Simulation summary

At the r2SCAN+rVV10 with HSE06 band edges level, MgI₂(011̄1)/NaErS₂(101̄4), fit 2 (remark: 4f levels left out) shows a valence band step from NaErS₂ to MgI₂ of 0.0206 eV and a conduction band step from NaErS₂ to MgI₂ of 1.02 eV.
At the r2SCAN+rVV10 with HSE06 band edges level, Fm-3m Li2O(111) on R-3m Ba3V2O8(0001) shows a valence band step from Ba₃V₂O₈ to Li₂O of 1.72 eV and a conduction band step from Ba₃V₂O₈ to Li₂O of 3.04 eV.
According to r2SCAN+rVV10 with HSE06 band edges, P63mc CdS(11-20) on Pnma Ca2Sn(100) has a valence band step from Ca₂Sn to CdS of -2.51 eV and a conduction band step from Ca₂Sn to CdS of -0.701 eV.
At the r2SCAN+rVV10 with HSE06 band edges level, SrTiO₃(100)/PbBi₂S₄(001) shows a valence band step from PbBi₂S₄ to SrTiO₃ of -1.27 eV and a conduction band step from PbBi₂S₄ to SrTiO₃ of 0.782 eV.
At the r2SCAN+rVV10 with HSE06 band edges level, GaSb(110)/SnO₂(110) shows a valence band step from SnO₂ to GaSb of 3.07 eV and a conduction band step from SnO₂ to GaSb of 0.834 eV.
At the r2SCAN+rVV10 with HSE06 band edges level, Ca₃SnO(110)/KLuS₂(101̄4) shows a valence band step from KLuS₂ to Ca₃SnO of 3.45 eV and a conduction band step from KLuS₂ to Ca₃SnO of 0.406 eV.
At the r2SCAN+rVV10 with HSE06 band edges level, YCrO₃(100)/cubic LaAlO₃(110) shows a valence band step from LaAlO₃ to YCrO₃ of 0.703 eV and a conduction band step from LaAlO₃ to YCrO₃ of 0.267 eV.
At the r2SCAN+rVV10 with HSE06 band edges level, ZnIn₂Se₄(100)/KZnF₃(100) shows a valence band step from KZnF₃ to ZnIn₂Se₄ of 0.748 eV and a conduction band step from KZnF₃ to ZnIn₂Se₄ of -3.81 eV.
According to r2SCAN+rVV10 with HSE06 band edges, Pnnm InS(010) on P63/mmc MoTe2(0001), fit 2 has a valence band step from MoTe₂ to InS of -1.48 eV and a conduction band step from MoTe₂ to InS of -0.796 eV.
At the r2SCAN+rVV10 with HSE06 band edges level, NaBr(100)/SrHfO₃(010) shows a valence band step from SrHfO₃ to NaBr of 1.01 eV and a conduction band step from SrHfO₃ to NaBr of 0.604 eV.
According to r2SCAN+rVV10 with HSE06 band edges, BaSe(100)/HfO₂(001) (Pbca) has a valence band step from HfO₂ to BaSe of 2.57 eV and a conduction band step from HfO₂ to BaSe of -0.767 eV.
At the r2SCAN+rVV10 with HSE06 band edges level, BaO₂(001)/CuInS₂(110) shows a valence band step from CuInS₂ to BaO₂ of -1.18 eV and a conduction band step from CuInS₂ to BaO₂ of 1.49 eV.
At the r2SCAN+rVV10 with HSE06 band edges level, AgSbF₆(110)/InSb(110) shows a valence band step from InSb to AgSbF₆ of -2.75 eV and a conduction band step from InSb to AgSbF₆ of 0.497 eV.
At the r2SCAN+rVV10 with HSE06 band edges level, Rb₂CaH₄(001)/CuGaS₂(110) shows a valence band step from CuGaS₂ to Rb₂CaH₄ of -0.147 eV and a conduction band step from CuGaS₂ to Rb₂CaH₄ of 2.10 eV.
At the r2SCAN+rVV10 with HSE06 band edges level, Ba₃P₂O₈(0001)/Ge(100) shows a valence band step from Ge to Ba₃P₂O₈ of -2.90 eV and a conduction band step from Ge to Ba₃P₂O₈ of 3.49 eV.
At the r2SCAN+rVV10 with HSE06 band edges level, NaMgAs(001)/CuGaS₂(110) shows a valence band step from CuGaS₂ to NaMgAs of 1.32 eV and a conduction band step from CuGaS₂ to NaMgAs of 0.892 eV.
At the r2SCAN+rVV10 with HSE06 band edges level, P42/mnm GeO2(110) on Ibam Ba2ZnBi2(110) shows a valence band step from Ba₂ZnBi₂ to GeO₂ of -3.71 eV and a conduction band step from Ba₂ZnBi₂ to GeO₂ of 0.00593 eV.
According to r2SCAN+rVV10 with HSE06 band edges, Fm-3m Ar(110) on P63mc ZnO(11-20) has a valence band step from ZnO to Ar of -4.44 eV and a conduction band step from ZnO to Ar of 3.45 eV.
According to r2SCAN+rVV10 with HSE06 band edges, trigonal La₂O₃(011̄1)/La₂O₂Te(101) has a valence band step from La₂O₂Te to La₂O₃ of -2.58 eV and a conduction band step from La₂O₂Te to La₂O₃ of 0.0790 eV.
According to r2SCAN+rVV10 with HSE06 band edges, FeSi(100)/tetragonal GeO₂(100) has a valence band step from GeO₂ to FeSi of 2.86 eV and a conduction band step from GeO₂ to FeSi of 0.565 eV.
According to r2SCAN+rVV10 with HSE06 band edges, Fm-3m CaF2(111) on F-43m ZnS(111)B, fit 3 has a valence band step from ZnS to CaF₂ of -3.66 eV and a conduction band step from ZnS to CaF₂ of 2.43 eV.
At the r2SCAN+rVV10 with HSE06 band edges level, Cmcm InI(010) on P63/mmc WSe2(0001) shows a valence band step from WSe₂ to InI of 0.373 eV and a conduction band step from WSe₂ to InI of 0.374 eV.
At the r2SCAN+rVV10 with HSE06 band edges level, P-3m1 Rb2PtC2(10-10) on Fm-3m LiBr(100), fit 2 shows a valence band step from LiBr to Rb₂PtC₂ of 5.15 eV and a conduction band step from LiBr to Rb₂PtC₂ of 0.505 eV.
At the r2SCAN+rVV10 with HSE06 band edges level, AsS₂(100)/rhombohedral Al₂O₃(0001) shows a valence band step from Al₂O₃ to AsS₂ of 1.70 eV and a conduction band step from Al₂O₃ to AsS₂ of -4.45 eV.
According to r2SCAN+rVV10 with HSE06 band edges, RuIn₃(001)/t-HfO₂(001) has a valence band step from HfO₂ to RuIn₃ of 4.72 eV and a conduction band step from HfO₂ to RuIn₃ of -1.03 eV.
At the r2SCAN+rVV10 with HSE06 band edges level, P-3m1 HfS2(0001) on I4/mcm SrS2(001) shows a valence band step from SrS₂ to HfS₂ of -0.206 eV and a conduction band step from SrS₂ to HfS₂ of -0.736 eV.
According to r2SCAN+rVV10 with HSE06 band edges, rhombohedral BaTiO₃(112̄0)/InSb(110) has a valence band step from InSb to BaTiO₃ of -3.14 eV and a conduction band step from InSb to BaTiO₃ of 0.442 eV.
According to r2SCAN+rVV10 with HSE06 band edges, Ba₃P₂O₈(0001)/rhombohedral Al₂O₃(0001) has a valence band step from Al₂O₃ to Ba₃P₂O₈ of 0.138 eV and a conduction band step from Al₂O₃ to Ba₃P₂O₈ of -0.999 eV.
According to r2SCAN+rVV10 with HSE06 band edges, TiPtGe(100)/CdSiAs₂(101), fit 2 has a valence band step from CdSiAs₂ to TiPtGe of 0.235 eV and a conduction band step from CdSiAs₂ to TiPtGe of 0.285 eV.
According to r2SCAN+rVV10 with HSE06 band edges, ZnAs₂(100)/Sb₂Se₃(101) has a valence band step from Sb₂Se₃ to ZnAs₂ of 0.916 eV and a conduction band step from Sb₂Se₃ to ZnAs₂ of 0.455 eV.
At the r2SCAN+rVV10 with HSE06 band edges level, MgMoN₂(101̄2)/BaSrTi₂O₆(110) [perovskite (100)] shows a valence band step from BaSrTi₂O₆ to MgMoN₂ of 3.27 eV and a conduction band step from BaSrTi₂O₆ to MgMoN₂ of 1.24 eV.
According to r2SCAN+rVV10 with HSE06 band edges, Sr₂Sn(100)/Si(110), fit 2 has a valence band step from Si to Sr₂Sn of 0.297 eV and a conduction band step from Si to Sr₂Sn of -0.291 eV.